First-principles data

[DFT (PBEsol)] MgZr2In in P4/mmm: energy of formation = -0.22 eV per atom
[rev-vdW-DF2] Po3AsP in P2/c, 2 + 2 superlattice: energy of formation = 0.15 eV per atom